Calculated properties

crystal, symmetry, case, method, remark, result
Mn₂Ga₃, "P3̄m1, trigonal", biaxially strained by -3.6% in the (0001) plane, LDA, -, magnetic moment per atom 0.5 μB/atom
AlPTe2Se2, P1, -, r2SCAN+D3(BJ), -, formation energy per atom -0.3 eV per atom
ZrNb₂WSe₈, "Pmm2, orthorhombic", -, HSE06+D3(BJ), -, calculated electronic band gap 0.0 eV
NbMoSe₄, "R3m, rhombohedral", 8 GPa, r2SCAN+rVV10, -, DOS within ~0.4 eV of EF 0.349 states/eV per atom
Mg₂Zn₂TeS₃, "Cm, monoclinic", -, r2SCAN, -, calculated electronic band gap 2.1 eV
B3 MgS, -, -, HSE06, -, "calculated direct gap Eg,dir 4.524 eV"
FeNiSi, P63/mmc, -, PET-OMat-S (machine-learned potential), without LO-TO splitting, highest phonon wavenumber at q = 0 (without LO–TO splitting) 387 cm^-1
InSeS, "C2/m, monoclinic", -, r2SCAN, -, reciprocal of the direction-averaged inverse hole effective mass 0.480 m_e